Computed values

When an isolated neutral Lu–Lu atom pair (Φ = V/VC, with VC the bare-nucleus Coulomb repulsion, lowest electronic state found) is calculated with scalar-relativistic r2SCAN (remark: not checked against measurements), the screening function at an interatomic distance of 2.6 Å is -3.77e-05.
We ran scalar-relativistic r2SCAN on a single gas-phase pair of neutral La and Re atoms (Φ = V/VC, with VC the bare-nucleus Coulomb repulsion, lowest electronic state found) (remark: not checked against measurements) and found that its screening function at an interatomic distance of 0.4 Å is 0.0575, its screening function at an interatomic distance of 0.45 Å is 0.0449, its screening function at an interatomic distance of 0.5 Å is 0.0358, its screening function at an interatomic distance of 0.6 Å is 0.0236, its screening function at an interatomic distance of 0.7 Å is 0.0157 and its screening function at an interatomic distance of 0.8 Å is 0.0106.
We ran scalar-relativistic r2SCAN on a single gas-phase pair of neutral Lu and Pb atoms (Φ = V/VC, with VC the bare-nucleus Coulomb repulsion, lowest electronic state found) (remark: not checked against measurements; lacks spin-orbit coupling, which matters here) and found that its screening function at an interatomic distance of 1.2 Å is 0.00199, its screening function at an interatomic distance of 1.3 Å is 0.00143, its screening function at an interatomic distance of 1.4 Å is 0.00103, its screening function at an interatomic distance of 1.5 Å is 0.000741, its screening function at an interatomic distance of 1.6 Å is 0.000528 and its screening function at an interatomic distance of 1.8 Å is 0.000257.